First-principles data

Formula; Symmetry; Theory; Remark; Energy of formation [eV per atom]; experiment
KBiS2; P-3m1; rMS-RPBEl; -; -0.7; -
Sn5Se4Te; I4/mmm; r2SCAN+SOC; doubtful: it includes the strain energy of another functional's geometry; -0.4; -
Ba2TlTaO6; Fm-3m; BEEF-vdW; -; -2.5; -
La3Zn2Ge; Cmmm; PBEsol+D3(BJ); doubtful: it includes the strain energy of another functional's geometry; -0.4; -
TaZrC2; P-6; WC; -; -0.1; -
La2Al2Se3S; Pm; r2SCAN; -; -1.6; -
Rb2AuCuSe2; C2/m; PET-OMAD-S (machine-learned potential); -; -0.7; -
Al6GaSb3As4; R3m; GAM; -; 0.2; -
BaAg2TiF8; P2/m; r2SCAN+rVV10; -; -3.0; -
ZrTiPd2Si4; P4mm; BLYP; -; -0.4; -
Pd3Si; C2/m; PBEsol; -; -0.6; Pd3Si (Pnma): formation enthalpy -253 kJ/mol (298 K)
Ta3NbN4O4; P1; optPBE-vdW; -; -2.1; -